W50B38Nb12 glass | DFT (r2SCAN) (remark: a learned potential made the glass) | mass density ρm: 14.1 g cm⁻³
79.8HfO2-12.4Al2O3-7.9TiO2 glass (mol%) | r2SCAN+rVV10 (remark: a learned potential made the glass) | dens.: 7.957 g cm⁻³ | modulus of elasticity in tension: 142.869 GPa | ⟨CN_cation⟩: 5.919 | average bond length: 2.040 Å | formation energy per atom: -3.594 eV per atom